Simulation summary

Compound	Symmetry	Case	Theory	Result
La2ZnCd	Pmm2, no. 25	-	PBEsol	electronic DOS in a window of about ±0.2 eV centered on the Fermi energy 0.897 states/eV per atom; average vF 3.055 10⁵ m/s; shear modulus (VRH average) 21.04 GPa; VRH Young's modulus 52.83 GPa; directionally averaged bare plasma frequency 3.953 eV; direction-averaged ρλ 14.76 10⁻¹⁶ Ω m²
Ti2PdNi3Al2	P-4m2	-	r²SCAN	electronic DOS in a window of about ±0.2 eV centered on the Fermi energy 0.791 states/eV per atom
Hf4SiC2As	P-6m2, no. 187	-	r²SCAN	electronic DOS in a window of about ±0.2 eV centered on the Fermi energy 0.332 states/eV per atom
NbPt2	Immm	+2% uniaxial strain along [010]	rMS-RPBEl	electronic DOS in a window of about ±0.2 eV centered on the Fermi energy 0.506 states/eV per atom; average vF 6.550 10⁵ m/s; ΔE vs. the undeformed cell 4.491 meV/atom; uniaxial stress (tension positive) 4.758 GPa
Fe4Ga3	I4/mmm, no. 139	keeping the Fe4Al3 lattice	r²SCAN+rVV10	electronic DOS in a window of about ±0.2 eV centered on the Fermi energy 0.472 states/eV per atom; spin polarisation near the Fermi level -30.93 %; largest atomic spin magnetic moment 2.677 μB
MgLaCo2P2	P-3m1	-	r²SCAN	electronic DOS in a window of about ±0.2 eV centered on the Fermi energy 0.547 states/eV per atom
NbPt	Pmma, no. 51	+1.6% axial strain along [001] at fixed cross-section	LDA (VWN)	electronic DOS in a window of about ±0.2 eV centered on the Fermi energy 0.885 states/eV per atom; average vF 3.922 10⁵ m/s
Nb4CuAl	I422, no. 97	-	HSE06	electronic DOS in a window of about ±0.2 eV centered on the Fermi energy 0.624 states/eV per atom; shear modulus (VRH average) 85.21 GPa; VRH Young's modulus 220.5 GPa; stiffness matrix element C11 254.4 GPa; stiffness matrix element C12 155.8 GPa; stiffness matrix element C13 116.3 GPa
Ca2AgAu4Sb3	P-4m2, no. 115	-	r²SCAN	electronic DOS in a window of about ±0.2 eV centered on the Fermi energy 0.286 states/eV per atom
PdCu	R-3m	on the lattice of PdAg	vdW-DF-cx	electronic DOS in a window of about ±0.2 eV centered on the Fermi energy 0.547 states/eV per atom; average vF 5.863 10⁵ m/s
RuAl	P42/mmc	-	HSE06	electronic DOS in a window of about ±0.2 eV centered on the Fermi energy 0.512 states/eV per atom
TiTa2C2	Immm, no. 71	keeping the HfTa2C2 lattice	r²SCAN	electronic DOS in a window of about ±0.2 eV centered on the Fermi energy 0.360 states/eV per atom